First-principles data

We ran rev-vdW-DF2 on NH$_{3}$ on unpassivated, bare Cu(110) (undissociated, 0.93 molecules/nm²) and found that its length of the shortest adsorbate-to-surface N-Cu bond is 2.05 Å.
We ran rev-vdW-DF2//r2SCAN+rVV10 on the reaction MoOCl4 → MoOCl3* + Cl* at a full inhibitor layer of acetic acid (bound by AcOH → C2H3O* + O* + ½ H2; 3.9 per nm²) on clean (110) surface of molybdenum (1.54 nm² of surface per supercell) (remark: not checked against measurements; from a constrained structure, not a true saddle) and found that its E$_{TS}$ relative to the separated reactants is -1.60 eV.